Computed values

## elementary step Rh(MeNC(Me)NMe)(CO)2* → Rh(CH3NC(CH3)NCH2)(CO)2* + H* on a CH3-precovered (6.4 nm⁻²) Rh(111) slab, 1.57 nm² cell, Me-amd: N,N'-dimethylacetamidinate
harmonic transition-state theory on rev-vdW-DF2 results
remark: this method missed its lab check on clean surfaces' barriers; may be too fast, as any rise to the separated fragments isn't counted
log10 of the rate constant of the forward reaction in s⁻¹ at 200 °C: 4.6
log10 of the rate constant of the forward reaction in s⁻¹ at 300 °C: 6.1
log10 of the rate constant of the forward reaction in s⁻¹ at 400 °C: 7.1

## reaction HCOOH* → COOH* + H* on Ru(0001) precovered with 1.3 COD per nm², 1.59 nm² cell, cod: 1,5-cyclooctadiene
harmonic transition-state theory on RPBE//rev-vdW-DF2 results
log10 of the rate constant of the forward reaction in s⁻¹ at 200 °C: 8.1
log10 of the rate constant of the forward reaction in s⁻¹ at 300 °C: 8.9
log10 of the rate constant of the forward reaction in s⁻¹ at 400 °C: 9.4
log10 of the reverse rate coefficient in s⁻¹ per surface site at 300 °C, for unit coverages of the reacting species: 1.9

## reaction MoCp(CO)2(NO)* → MoCp(CO)2* + NO* on Mo(111)
harmonic transition-state theory on r2SCAN+rVV10//rev-vdW-DF2 results
remark: the same calculation in rev-vdW-DF2 missed its lab check on barriers; an adsorbate's ring lies on the surface, and has nearly left its metal; it probably has a faster way to split
log10 of the rate constant of the forward reaction in s⁻¹ at 200 °C: 11.2
log10 of the rate constant of the forward reaction in s⁻¹ at 300 °C: 11.5
log10 of the rate constant of the forward reaction in s⁻¹ at 400 °C: 11.7

## the reaction Ir(cyclo[C(CH2CH2)CHCHCHCH])* → Ir* + cyclo[C(CH2CH2)CHCHCHCH]* on Ir(100)
harmonic transition-state theory on optB88-vdW//rev-vdW-DF2 results
remark: the same calculation in rev-vdW-DF2 missed its lab check on barriers; an adsorbate's ring lies on the surface, and has nearly left its metal; the surface itself rearranges; the barrier may be far too high, as the path may not begin at the reactant's lowest pose; only an estimate, as no saddle converged
log10 of the rate constant of the forward reaction in s⁻¹ at 200 °C: 6.0
log10 of the rate constant of the forward reaction in s⁻¹ at 300 °C: 7.1
log10 of the rate constant of the forward reaction in s⁻¹ at 400 °C: 7.9

## cleavage of CH3CHCH2N(CH3)CH3* into CH3N(CH3)CH2CHCH2* and H* on the Al/Cu-terminated (101) surface of θ-phase CuAl2
harmonic transition-state theory on r2SCAN+rVV10//rev-vdW-DF2 results
remark: the same calculation in rev-vdW-DF2 missed its lab check on barriers
log10 of the rate constant of the forward reaction in s⁻¹ at 200 °C: -1.7
log10 of the rate constant of the forward reaction in s⁻¹ at 300 °C: 0.8
log10 of the rate constant of the forward reaction in s⁻¹ at 400 °C: 2.7
log10 of the reverse rate coefficient in s⁻¹ per surface site at 300 °C, for unit coverages of the reacting species: -0.7

## reaction Me-amd* → CH3NC(CH3)NCH2* + H* on Al/Cu-terminated η2-CuAl(001) (axes b < c < a), Me-amd: N,N'-dimethylacetamidinate
harmonic transition-state theory on r2SCAN+rVV10//rev-vdW-DF2 results
remark: the same calculation in rev-vdW-DF2 missed its lab check on barriers
log10 of the rate constant of the forward reaction in s⁻¹ at 200 °C: -4.4
log10 of the rate constant of the forward reaction in s⁻¹ at 300 °C: -1.4
log10 of the rate constant of the forward reaction in s⁻¹ at 400 °C: 0.7
log10 of the reverse rate coefficient in s⁻¹ per surface site at 300 °C, for unit coverages of the reacting species: 0.8

## the reaction Si2Cl6* → SiCl2SiCl3* + Cl* on Si-terminated TaSi2(10-12) precovered with 5.2 I per nm², 1.53 nm² cell
harmonic transition-state theory on RPBE//rev-vdW-DF2 results
remark: the saddle has no imaginary mode on a rigid slab; may be too fast, as any rise to the separated fragments isn't counted; the reactant is unbound in this method, so this means little
log10 of the rate constant of the forward reaction in s⁻¹ at 200 °C: -14.1
log10 of the rate constant of the forward reaction in s⁻¹ at 300 °C: -9.7
log10 of the rate constant of the forward reaction in s⁻¹ at 400 °C: -6.5

## reaction Ru(acac)2(CO)2* → Ru(acac)(CO)2* + acac* on Al-terminated RuAl(100) precovered with 1.9 CH3CH(CH2)CH3 per nm², 1.61 nm² cell, acac: acetylacetonate
harmonic transition-state theory on optB88-vdW//rev-vdW-DF2 results
remark: the same calculation in rev-vdW-DF2 missed its lab check on clean surfaces' barriers; may be too fast, as any rise to the separated fragments isn't counted
log10 of the rate constant of the forward reaction in s⁻¹ at 200 °C: 13.0
log10 of the rate constant of the forward reaction in s⁻¹ at 300 °C: 13.1
log10 of the rate constant of the forward reaction in s⁻¹ at 400 °C: 13.1

## Si-terminated HfSi(210) (axes b < c < a) step Hf(CH3)* + H* → Hf* + CH4*
harmonic transition-state theory on r2SCAN+rVV10//rev-vdW-DF2 results
remark: the same calculation in rev-vdW-DF2 missed its lab check on barriers; the saddle is only one stage's, and another may be higher; a lower minimum lies just before the saddle; DFT didn't follow the whole path
log10 of the forward rate coefficient in s⁻¹ per surface site at 200 °C, for unit coverages of the reactants: 4.6
log10 of the forward rate coefficient in s⁻¹ per surface site at 300 °C, for unit coverages of the reactants: 6.3
log10 of the forward rate coefficient in s⁻¹ per surface site at 400 °C, for unit coverages of the reactants: 7.4

## SiH4* → SiH3* + H* on Si-terminated CoSi2(111) with 2.7 Cp nm⁻² preadsorbed, A = 1.49 nm²
harmonic transition-state theory on optB88-vdW//rev-vdW-DF2 results
remark: the same calculation in rev-vdW-DF2 missed its lab check on clean surfaces' barriers; the barrier may be too high, as the path starts above the reactants' lowest state; the layer rearranges into a higher form than its reference, and a lower one may exist; the search may have missed a lower arrangement of the layer; the saddle is mainly another motion than the bond's breaking
log10 of the rate constant of the forward reaction in s⁻¹ at 200 °C: 6.9
log10 of the rate constant of the forward reaction in s⁻¹ at 300 °C: 7.6
log10 of the rate constant of the forward reaction in s⁻¹ at 400 °C: 8.2
log10 of the reverse rate coefficient in s⁻¹ per surface site at 300 °C, for unit coverages of the reacting species: 3.7
log10 of the reactive sticking probability at 300 °C, assuming no blocking by the layer: -3.6

## reaction Co(iPr-amd)2* → Co(CH3CH(CH3)NC(CH3)NC(CH3)CH3)(iPr-amd)* + H* on Co/Si-terminated CoSi(100) precovered with 2.6 CH3 per nm², 1.56 nm² cell, iPr-amd: N,N'-diisopropylacetamidinate
harmonic transition-state theory on r2SCAN+rVV10//rev-vdW-DF2 results
remark: the same calculation in rev-vdW-DF2 missed its lab check on clean surfaces' barriers; a bond is so stretched that an adsorbate may be little more than its pieces; the energy of spin polarization is rev-vdW-DF2's; the barrier may be far too high, as the path may not begin at the reactant's lowest pose; the slab's lower magnetic state isn't used; may be too fast, as any rise to the separated fragments isn't counted; may be bound too weakly, as this method favours another spin
log10 of the rate constant of the forward reaction in s⁻¹ at 200 °C: 3.0
log10 of the rate constant of the forward reaction in s⁻¹ at 300 °C: 4.9
log10 of the rate constant of the forward reaction in s⁻¹ at 400 °C: 6.2

## I* + H2O* → OH* + HI* on Al-terminated Ni2Al3(10-11)
harmonic transition-state theory on optB88-vdW//rev-vdW-DF2 results
remark: the same calculation in rev-vdW-DF2 missed its lab check on barriers; a lower minimum lies just before the saddle
log10 of the forward rate coefficient in s⁻¹ per surface site at 200 °C, for unit coverages of the reactants: 5.9
log10 of the forward rate coefficient in s⁻¹ per surface site at 300 °C, for unit coverages of the reactants: 7.1
log10 of the forward rate coefficient in s⁻¹ per surface site at 400 °C, for unit coverages of the reactants: 7.9